Simulation summary

GGA-PBEsol run on Ti7C4Bi3 (space group Immm, #71) finished: crystallographic density Dx = 7.60 g/cm3, formation energy with respect to competing phases = 23 meV atom⁻¹, density of states at the Fermi level = 0.62 per eV per atom
r²SCAN run on ErOs (space group Pm-3m, #221) finished: crystallographic density Dx = 15.70 g/cm3, formation energy with respect to competing phases = 217 meV atom⁻¹, density of states at the Fermi level = 1.08 per eV per atom
r2SCAN+rVV10 run on Ca4TlN (space group Cmcm) finished: crystallographic density Dx = 4.00 g/cm3, formation energy with respect to competing phases = 13 meV atom⁻¹, cohesive energy Ec = 3.36 eV/atom, density of states at the Fermi level = 0.38 per eV per atom
r²SCAN run on Ba3AlO5 (space group I4/mcm, #140) finished: crystallographic density Dx = 5.65 g/cm3, formation energy with respect to competing phases = 55 meV atom⁻¹, cohesive energy Ec = 5.50 eV/atom, density of states at the Fermi level = 0.51 per eV per atom
r²SCAN run on Li48AgO22N (space group Pm, #6), spin polarization neglected finished: crystallographic density Dx = 2.31 g/cm3, cohesive energy Ec = 3.74 eV/atom
r2SCAN+U run on Fe2AlV3O12 (space group Cmcm, #63) finished: crystallographic density Dx = 3.87 g/cm3, formation energy with respect to competing phases = 10 meV atom⁻¹
r²SCAN run on YIr3Sn2 (space group P6mm, #183) finished: crystallographic density Dx = 12.52 g/cm3, formation energy with respect to competing phases = 82 meV atom⁻¹, cohesive energy Ec = 5.84 eV/atom, density of states at the Fermi level = 0.25 per eV per atom
r²SCAN run on TaGa2Al (space group I4/mmm, #139) finished: crystallographic density Dx = 9.33 g/cm3, cohesive energy Ec = 4.53 eV/atom, density of states at the Fermi level = 0.153 per eV per atom
r²SCAN run on Ti4Fe9Ga3 (space group Pm-3m, #221) finished: crystallographic density Dx = 7.13 g/cm3, formation energy with respect to competing phases = 74 meV atom⁻¹, cohesive energy Ec = 4.52 eV/atom, density of states at the Fermi level = 0.67 per eV per atom
r2SCAN+rVV10 run on Al3IrTe6 (space group P-31c, #163) finished: crystallographic density Dx = 4.59 g/cm3, formation energy with respect to competing phases = 150 meV atom⁻¹, cohesive energy Ec = 3.73 eV/atom
r2SCAN+rVV10 run on Sc3SiSe2 (space group C2/c, #15) finished: crystallographic density Dx = 4.38 g/cm3, formation energy with respect to competing phases = -2 meV atom⁻¹, cohesive energy Ec = 5.38 eV/atom, density of states at the Fermi level = 0.31 per eV per atom
r²SCAN run on AlB31N32 (space group P-43m, #215) finished: crystallographic density Dx = 3.50 g/cm3, formation energy with respect to competing phases = 102 meV atom⁻¹, cohesive energy Ec = 6.73 eV/atom